First-principles data

Formula	Symmetry	Method	Result
SrBi2IrO6	P21/c	r2SCAN meta-GGA	average Sr Bader charge 1.62 e; average Bi Bader charge 1.83 e; average Ir Bader charge 1.78 e; average O Bader charge -1.18 e
LiZrSbS4	Imma, orthorhombic	r2SCAN meta-GGA	DOS effective mass md* of the conduction band 1.3 m_e; effective conduction band density of states (300 K) 3.8e+19 cm^-3; energy separation to the next conduction band 0.50 eV; effective mass (holes) 0.36 m_e; hole density-of-states effective mass 0.41 m_e; effective DOS Nv (T = 300 K) 6.6e+18 cm^-3
Li8TiO6	P63cm	HSE06 hybrid DFT	calculated bandgap 5.96 eV
K2Be2Si3O9	P2_1/c, monoclinic	r2SCAN meta-GGA	shear modulus 50.0 GPa; modulus of elasticity 124 GPa; Poisson's ratio (μ) 0.24; ρ 2.63 g/cm3; bulk modulus of elasticity 78.1 GPa; universal anisotropy index A^U 0.30